DFT results

[r2SCAN with semicore states] underdense amorphous InGaZnO4 of density 5.24 g/cm³, In atom (bonded to 5 O at 2.02 to 2.57 Å), defect-free, quenched sample 1 (remark: such values missed their lab check, which had only other elements; a learned potential made the glass): indium-115 quadrupolar coupling C_Q = 285 MHz
[r2SCAN+rVV10] bare Ru(0001), W atom (bonded to 6 C, and to 2 Ru of the surface) of intact adsorbed W(CO)6, coverage 0.99 per nm² (remark: at best metastable, as a reacted form is lower): distance from W to its nearest bonded C neighbour = 2.00 Å, longest W–C bond = 2.40 Å, shortest W–Ru bond length to the surface = 2.71 Å, d_max(W–Ru) to the surface = 2.75 Å, height z (z = 0 at the top heavy atom of the adsorbate-free surface) = 2.4 Å
[HSE06 on r2SCAN geometries] amorphous indium gallium oxide with an atomic In:Ga ratio of 1:5, Ga atom (bonded to 5 O; 3.03 Å from the defect) at interstitial H (charge -1; as H on metal; nearest metals Ga at 1.6 Å, In at 2.5 Å, Ga at 3.0 Å, Ga at 3.2 Å and Ga at 3.5 Å) (remark: such values missed their lab check; a learned potential made the glass; usually not the lowest form at this charge): gallium-71 quadrupolar coupling C_Q = 22.9 MHz
[harmonic transition-state theory on RPBE//rev-vdW-DF2] N,N'-dimethylacetamidinate (Me-amd) dissociation Al(Me-amd)(CH3)* → Al(CH3)* + Me-amd* on Al/Rh-terminated RhAl(110), Me-amd: N,N'-dimethylacetamidinate: log10(kf/s⁻¹) at 200 °C = 5.7, log10(kf/s⁻¹) at 300 °C = 6.7, log10(kf/s⁻¹) at 400 °C = 7.4, log10 of the reverse rate constant in s⁻¹ at 300 °C, per site at unit coverages = 8.0
[r2SCAN ΔSCF on r2SCAN+rVV10 geometries] bare Ir(111) surface, O atom (in CO; bonded to C) of the adsorbed product of the step CoCp(CO)2 → Co(C5H5)(CO)* + CO*, coverage 0.98 per nm² (remark: its lab check passed, but had no case like this; the product may have lower forms): O 1s core-level binding energy relative to EF (calibrated against one experimental peak) = 530.14 eV
[RPBE//rev-vdW-DF2] reaction Ni(tmeda)Cl2(g) + 5/6 Si3H8(g) → NiSi2(s) + tmeda(g) + 1/2 SiCl4(g) + 10/3 H2(g), tmeda: tetramethylethylenediamine (remark: this method missed its lab check, putting depositions too far uphill): electronic energy of reaction = -2.18 eV, ΔG_rxn (200 °C, each gas at 1 bar) = -3.99 eV, ΔG_rxn (300 °C, each gas at 1 bar) = -4.31 eV, ΔG_rxn (400 °C, each gas at 1 bar) = -4.64 eV
[CCSD(T)//ωB97X-D3(BJ)] O⁻ formation via the gas-phase ion-pair process IrO + e → O⁻ + Ir⁺ + e (remark: not checked against measurements; some of this molecule's thresholds have a large triples correction; a ground state's spin is unsure): thermochemical threshold at 0 K = 11.91 eV
[HISS] interstitial O2 in an amorphous In–Ga–Zn oxide with atomic ratio In:Ga:Zn = 2:1:3, at a site beside a void where it rests at charge 0 as a triplet O2 molecule, with O bonded to no metal, and O bonded to Zn at 2.19 Å (remark: a learned potential made the glass; not checked against measurements, and a related check on crystals missed; one site in one model): (0/2−) defect level below the bottom of the conduction band = 1.17 eV, (0/1−) defect level below the bottom of the conduction band = 1.41 eV, (1−/2−) defect level below the bottom of the conduction band = 0.94 eV
[rev-vdW-DF2] HI adsorbed on Al/Co-terminated CoAl(110): change in zero-point vibrational energy (ZPVE) upon adsorption = 0.03 eV, net QTAIM charge on the adsorbate = 0.05 e, adsorption-induced work function change at a coverage of one adsorbate per 0.91 nm² = -0.58 eV, ω_max of the adsorbate (harmonic) = 1908 cm^-1
[LDA on r2SCAN+rVV10 geometries] free-standing SnO2 in the rutile structure (P42/mnm, (101) slab, thickness = 6 cation layers), with 1 × (O replaced by NH) on each face per 27 Å² cell (remark: not checked against measurements; sensitive to the arrangement of H): magnitude of the vacuum-level step across the film = 0.01 eV
[DFT-HSE06] nitrogen vacancy (V_N) in the vicinity of the Si3N4/Si(111) interface, 1.2 Å into the amorphous Si3N4 from interface 2, at a site bonded to 3 Si (remark: one site in one model): total spin magnetisation in charge state 0 = 1 μB, smallest Si-Si interatomic distance across the vacant site (charge state 0) = 2.75 Å, highest Hirshfeld atomic spin density, on Si, q = 0 = 0.31 μB
[PBE0-D3(BJ) on r2SCAN+rVV10 geometries] amorphous SiO2 network, reaction Si-O + H2 → Si-H + H-O of one molecule with one Si-O bond, at one 1.62 Å bond picked for a low transition state, with the attacked Si bonded to 4 O, and the leaving O to 2 Si at an angle of 132° to the bond (remark: the same calculation in r2SCAN+rVV10 missed its lab check on reaction energies; a learned potential made the glass): reaction energy relative to the gas-phase molecule and the pristine glass (negative = exothermic) = 0.43 eV
[RPBE//r2SCAN+rVV10] clean Cu(110) surface after uptake of 11.2 I atoms/nm², reaction I(g) → I(surface), 0.72 nm² cell (remark: r2SCAN+rVV10 missed its lab check; a rebuilt layer, which a real surface needn't reach): cumulative average reaction energy up to this coverage, starting from zero = -1.75 eV
[DFT-r2SCAN] amorphous indium gallium oxide with an atomic In:Ga ratio of 2:1, In atom (neighbours O at 2.12, 2.14, 2.15, 2.16 and 2.25 Å; nearest metal In at 3.21 Å; 4.45 Å from the defect) at an O vacancy (charge +1; the missing O was bonded to 2 In and 1 Ga; nearest metals In at 1.8 Å, In at 2.1 Å, Ga at 2.6 Å, Ga at 3.2 Å and Ga at 3.4 Å) (remark: a learned potential made the glass; this form is never the stable one in HSE06): Ns↑ − Ns↓ in the atom's PAW sphere = 0.003 electrons, on-site p spin magnetisation within the PAW radius = -0.001 electrons, net spin of d character in the atom's projector augmented-wave sphere = 0.001 electrons
[r2SCAN ΔSCF on r2SCAN+rVV10 geometries] bare α-Al2O3(0001), Si atom (bonded to 3 O of the surface) of reacted SiF2 (split into Si (on O) and 2 × F (on Al)), coverage 0.73 per nm² (remark: not checked against measurements; other products may be lower): ΔEB(Si 2p3/2) relative to Si bound to 2 F in SiF2(g) = -3.75 eV, Si 2p3/2 CLS in the initial-state approximation, relative to Si bonded to 2 F in an isolated SiF2 molecule = -1.60 eV, electronic relaxation part of the silicon 2p3/2 XPS shift, referenced to Si attached to 2 F in SiF2 vapour = -2.15 eV
[r2SCAN-D4//rev-vdW-DF2] sublimation of solid HfI4 to gaseous HfI4, chain structure, space group C2/c, 4 formula units per primitive cell (remark: the same calculation in rev-vdW-DF2 missed its lab check on differences between like compounds): magnitude of the static lattice energy (vibrations neglected) = 87.5 kJ mol⁻¹, latent heat of sublimation at 298 K = 82.7 kJ mol⁻¹, ΔE_disp (D4 part of the static sublimation energy) = 43.6 kJ mol⁻¹